First-principles data

At the TASK on r²SCAN geometries level, substitutional Ge_(1−x)Sb_x (Fd-3m, x = 3.12%, [Sb] = 1.4×10²¹ cm⁻³) (periodically doped with neutral impurities, r2SCAN cell parameters from before doping, excluding SOC, CB edge read at the L point) (remark: not checked against measurements; the sampled k-points may miss some valleys) shows a Fermi level relative to the conduction band minimum of the undoped host at the same electron concentration with a jellium background of 0.553 eV.
At the r²SCAN level, Si-doped β-Ga2O3 (C2/m, 1.67% of Ga sites substituted, 6.3×10²⁰ cm⁻³) (ordered array of neutral impurities, 4 nearest-neighbor O, pure host's r2SCAN lattice, spin-orbit coupling neglected) (remark: not checked against measurements) shows a Fermi level relative to the conduction band minimum of the undoped host at the same electron concentration with a jellium background of 0.840 eV.
At the HSE06 on r²SCAN geometries level, SiGe (F-43m) with Sb replacing 3.7% of the Ge atoms (8.7×10²⁰ cm⁻³) (ordered alloy phase, periodic dopants in the neutral charge state, undoped r2SCAN lattice vectors, spin-orbit effects omitted) (remark: not checked against measurements) shows a Fermi level relative to the conduction band minimum of the undoped host at the same electron concentration with a jellium background of 0.269 eV.
According to HSE06 on r²SCAN geometries, rhombohedral InGaZnO4 (R3m) with Sn substituting for 11.1% of the Ga (1.4×10²¹ dopants per cm³) (crystal with separate Ga and Zn layers, neutral dopants in a periodic supercell, undoped r2SCAN lattice parameters, without SOC) (remark: not checked against measurements) has a Fermi level relative to the conduction band minimum of the undoped host at the same electron concentration with a jellium background of 1.374 eV.
At the LAK on r²SCAN geometries level, InGaZnO4 (R3m) with Al on 6.25% of the Zn sites (7.7×10²⁰ cm⁻³) (crystal with Ga and Zn in separate layers, periodic array of neutral dopants, at the undoped r2SCAN lattice, no spin-orbit coupling) (remark: not checked against measurements) shows a penetration of the Fermi level into the conduction band of 0.966 eV.
At the LAK on r²SCAN geometries level, Ce-doped β-Ga2O3 (C2/m, 2.5% of Ga sites substituted, 9.5×10²⁰ cm⁻³) (ordered array of neutral impurities, 6 nearest-neighbor O, pure host's r2SCAN lattice, spin-orbit coupling neglected) (remark: not checked against measurements; dopant states pin the Fermi level, so the carrier count is an estimate) shows a penetration of the Fermi level into the conduction band of 0.463 eV.
According to HSE06 on r²SCAN geometries, ZnO (P63mc) with Al on 2.78% of the Zn sites (1.2×10²¹ cm⁻³) (periodic array of neutral dopants, at the undoped r2SCAN lattice, no spin-orbit coupling) (remark: not checked against measurements) has a Fermi level relative to the conduction band minimum of the undoped host at the same electron concentration with a jellium background of 1.214 eV.
According to HSE06 on r²SCAN geometries, InAs (F-43m) with Te replacing 3.12% of the As atoms (5.6×10²⁰ cm⁻³) (neutral dopants in a periodic supercell, lattice constants fixed at the undoped r2SCAN+rVV10 values, without SOC) (remark: not checked against measurements; the sampled k-points may miss some valleys) has a Fermi level relative to the conduction band minimum of the undoped host at the same electron concentration with a jellium background of 1.378 eV.
According to r²SCAN, ZnO (P63mc) with F on 2.78% of the O sites (1.2×10²¹ cm⁻³) (periodic array of neutral dopants, at the undoped r2SCAN lattice, no spin-orbit coupling) (remark: not checked against measurements) has a Fermi energy referenced to the CBM (RBA, dopant-free host, same electron density) of 1.216 eV and a N(EF) of the undoped host with rigid bands filled to the same electron concentration of 2e+21 per eV per cm³.
According to TASK on r²SCAN geometries, arsenic-doped 3C-SiC (F-43m) with [As_C] = 7.6×10²⁰ cm⁻³ (1.56% of that sublattice) (periodic dopants in charge state q = 0, undoped lattice parameters from r2SCAN, w/o SOC) (remark: not checked against measurements) has a Fermi energy referenced to the CBM (RBA, dopant-free host, same electron density) of 0.450 eV and a N(EF) of the undoped host with rigid bands filled to the same electron concentration of 2.7e+21 per eV per cm³.
According to TASK on r²SCAN geometries, GaAs (F-43m) with S replacing 3.7% of the As atoms (8.1×10²⁰ cm⁻³) (periodic dopants in charge state q = 0, undoped lattice parameters from r2SCAN, w/o SOC) (remark: not checked against measurements; the Fermi level is uncertain; the sampled k-points may miss some valleys) has a penetration of the Fermi level into the conduction band of 0.825 eV.
According to r²SCAN, As-doped Si (Fd-3m, 7.7×10²⁰ cm⁻³, 1.56 at.% substitutional As) (periodic dopants in charge state q = 0, undoped lattice parameters from r2SCAN, w/o SOC) (remark: not checked against measurements) has a Fermi level relative to the conduction band minimum of the undoped host at the same electron concentration with a jellium background of 0.237 eV.
At the TASK on r²SCAN geometries level, rhombohedral InGaZnO4 (R3m) with Hf substituting for 25% of the Zn (3.1×10²¹ dopants per cm³) (crystal with separate Ga and Zn layers, neutral dopants in a periodic supercell, undoped r2SCAN lattice parameters, without SOC) (remark: not checked against measurements; the Fermi level is uncertain) shows a penetration of the Fermi level into the conduction band of 2.513 eV.
At the LAK on r²SCAN geometries level, ZnO (space group P63mc) with 2.08% Ti occupancy of the Zn sites (8.8×10²⁰ Ti atoms per cm³) (periodic dopants in charge state q = 0, undoped lattice parameters from r2SCAN, w/o SOC) (remark: not checked against measurements) shows a Fermi level relative to the conduction band minimum of the undoped host at the same electron concentration with a jellium background of 1.442 eV.
According to LAK on r²SCAN geometries, N-doped 4H-SiC (P6₃mc, 1.3×10²¹ cm⁻³, 2.78% of C sites substituted) (neutral dopants periodically arranged on hexagonal sites (4 Si neighbors, symmetry 3m), undoped lattice constants from r2SCAN, SOC omitted) (remark: not checked against measurements; another form is close in energy, and other methods may prefer it) has a penetration of the Fermi level into the conduction band of 0.313 eV.
According to LAK on r²SCAN geometries, ZnO (space group P63mc) with 1.39% In occupancy of the Zn sites (5.9×10²⁰ In atoms per cm³) (periodic dopants in charge state q = 0, undoped lattice parameters from r2SCAN, w/o SOC) (remark: not checked against measurements) has a Fermi level relative to the conduction band minimum of the undoped host at the same electron concentration with a jellium background of 0.836 eV.
At the TASK on r²SCAN geometries level, ZnO (P63mc) with In on 6.25% of the Zn sites (2.6×10²¹ cm⁻³) (periodic array of neutral dopants, at the undoped r2SCAN lattice, no spin-orbit coupling) (remark: not checked against measurements) shows a Fermi energy referenced to the CBM (RBA, dopant-free host, same electron density) of 1.711 eV and a N(EF) of the undoped host with rigid bands filled to the same electron concentration of 3.2e+21 per eV per cm³.
At the LAK on r²SCAN geometries level, InGaZnO4 (R3m) with Sn on 25% of the In sites (3.1×10²¹ cm⁻³) (crystal with Ga and Zn in separate layers, periodic array of neutral dopants, at the undoped r2SCAN lattice, no spin-orbit coupling) (remark: not checked against measurements; the Fermi level is uncertain) shows a penetration of the Fermi level into the conduction band of 1.955 eV.
At the LAK on r²SCAN geometries level, 4H-SiC (P63mc) with N on 0.781% of the C sites (3.8×10²⁰ cm⁻³) (periodic array of neutral dopants, site beside 4 Si (hexagonal), at the undoped r2SCAN lattice, site symmetry 3m, no spin-orbit coupling) (remark: not checked against measurements; another form is close in energy, and other methods may prefer it) shows a penetration of the Fermi level into the conduction band of 0.182 eV.
At the TASK on r²SCAN geometries level, ZnO (space group P63mc) with 1.39% Sb occupancy of the Zn sites (5.9×10²⁰ Sb atoms per cm³) (neutral dopants in a periodic supercell, lattice constants fixed at the undoped r2SCAN values, 3m site symmetry, without SOC) (remark: not checked against measurements; another form is close in energy, and other methods may prefer it) shows a Fermi level relative to the conduction band minimum of the undoped host at the same electron concentration with a jellium background of 0.793 eV.
According to TASK on r²SCAN geometries, Ge (Fd-3m) with Te on 1.85% of the Ge sites (8.1×10²⁰ cm⁻³) (periodic array of neutral dopants, at the undoped r2SCAN lattice, no spin-orbit coupling, conduction band edge taken at L) (remark: not checked against measurements) has a Fermi energy referenced to the CBM (RBA, dopant-free host, same electron density) of 0.600 eV and a N(EF) of the undoped host with rigid bands filled to the same electron concentration of 7.3e+21 per eV per cm³.
According to r²SCAN, ZnO:B (P63mc, [B] = 2.6×10²¹ cm⁻³, 6.25% of Zn sites) (periodic dopants in charge state q = 0, undoped lattice parameters from r2SCAN, w/o SOC) (remark: not checked against measurements; the Fermi level is uncertain) has a penetration of the Fermi level into the conduction band of 1.582 eV.
At the TASK on r²SCAN geometries level, Si3Ge:As (P-4m2, 4.17% of Si sites, [As] = 1.5×10²¹ cm⁻³) (ordered alloy, periodic array of neutral dopants, site beside 2 Si and 2 Ge, at the undoped r2SCAN lattice, site symmetry mm2, no spin-orbit coupling) (remark: not checked against measurements; another form is close in energy, and other methods may prefer it) shows a Fermi energy referenced to the CBM (RBA, dopant-free host, same electron density) of 0.611 eV and a N(EF) of the undoped host with rigid bands filled to the same electron concentration of 6.1e+21 per eV per cm³.
At the TASK on r²SCAN geometries level, Si3Ge (P-4m2) with As on 1.56% of the Ge sites (1.9×10²⁰ cm⁻³) (ordered alloy, periodic array of neutral dopants, at the undoped r2SCAN lattice, no spin-orbit coupling) (remark: not checked against measurements; the sampled k-points may miss some valleys) shows a Fermi level relative to the conduction band minimum of the undoped host at the same electron concentration with a jellium background of 0.269 eV.